Computed values

1. amorphous InGaZnO₄ generated with a cooling rate of 270 K/ps, Ga atom (bonded to 4 O at 1.81 to 1.89 Å), pristine, quenched model 8: r²SCAN (remark: such values missed their lab check; a learned potential made the glass) ⁷¹Ga quadrupole coupling constant (C_Q) 14.4 MHz, quadrupole asymmetry parameter η 0.51
2. non-crystalline Ga₂O₃, Ga atom (bonded to 5 O; 3.72 Å from the defect) at interstitial H (charge -1; as a hydroxyl; nearest metals Ga at 2.4 Å, Ga at 2.6 Å, Ga at 2.7 Å, Ga at 2.8 Å and Ga at 2.9 Å): HSE06 on r2SCAN geometries (remark: such values missed their lab check; a learned potential made the glass; metals trap two of the electrons, and in HSE06 such forms are almost never as stable as charge +1; includes a lasting rearrangement of the glass) ⁷¹Ga quadrupole coupling constant (C_Q) 9.2 MHz
3. amorphous ternary oxide containing indium and gallium in a mole ratio of 3 to 1, Ga atom (bonded to 4 O; 2.46 Å from the defect) at interstitial H (charge -1; as a hydroxyl; nearest metals Ga at 2.5 Å, Ga at 2.5 Å, In at 2.5 Å, In at 2.6 Å and In at 2.7 Å): HSE06 on r2SCAN geometries (remark: such values missed their lab check; a learned potential made the glass; metals trap two of the electrons, and in HSE06 such forms are almost never as stable as charge +1; the sign means little, as η is near 1) ⁷¹Ga quadrupole coupling constant (C_Q) -14.6 MHz
4. amorphous ternary oxide containing indium and gallium in a mole ratio of 1 to 2, Ga atom (bonded to 4 O; to 5 O without the defect; 2.21 Å from the defect) at an O vacancy holding one H (charge -1; as H on metal; the missing O was bonded to 1 In and 3 Ga; nearest metals In at 2.0 Å, Ga at 2.1 Å, Ga at 2.2 Å, Ga at 2.4 Å and Ga at 3.2 Å): LAK on r2SCAN geometries (remark: such values missed their lab check; a learned potential made the glass; metals trap two of the electrons, and in HSE06 such forms are almost never as stable as charge +1) ⁷¹Ga quadrupole coupling constant (C_Q) -19.4 MHz
5. amorphous In-Ga-Zn-O (In:Ga:Zn = 2:1:1), Ga atom (bonded to 4 O; 3.94 Å from the defect) at interstitial H (charge -1; as H on metal; nearest metals Zn at 1.6 Å, Zn at 1.7 Å, In at 2.6 Å, Ga at 2.9 Å and Zn at 3.2 Å): LAK on r2SCAN geometries (remark: such values missed their lab check; a learned potential made the glass; usually not the lowest form at this charge; includes a lasting rearrangement of the glass) ⁷¹Ga quadrupole coupling constant (C_Q) 21.1 MHz
6. amorphous Ga-Zn oxide (Ga:Zn = 1:1), Ga atom (bonded to 4 O; 3.36 Å from the defect) at an O vacancy holding one H (charge +1; as H on metal; the missing O was bonded to 1 Ga and 3 Zn; nearest metals Zn at 1.7 Å, Zn at 1.8 Å, Zn at 2.6 Å, Ga at 3.2 Å and Ga at 3.2 Å): LAK on r2SCAN geometries (remark: such values missed their lab check; a learned potential made the glass; includes a lasting rearrangement of the glass; the sign means little, as η is near 1) ⁷¹Ga quadrupole coupling constant (C_Q) -27.5 MHz
7. amorphous In-Ga-Zn-O (In:Ga:Zn = 2:3:1), Ga atom (bonded to 5 O at 1.86 to 2.04 Å), pristine, quenched model 2: r2SCAN with semicore states (remark: such values missed their lab check; a learned potential made the glass) ⁷¹Ga quadrupole coupling constant (C_Q) 16.8 MHz
8. amorphous In-Ga-Zn-O (In:Ga:Zn = 1:3:2), Ga atom (bonded to 4 O; 3.60 Å from the defect) at interstitial H (charge -1; as H on metal; nearest metals Zn at 1.7 Å, Zn at 2.1 Å, Ga at 2.5 Å, In at 3.2 Å and Zn at 3.4 Å): LAK on r2SCAN geometries (remark: such values missed their lab check; a learned potential made the glass; usually not the lowest form at this charge) ⁷¹Ga quadrupole coupling constant (C_Q) -22.8 MHz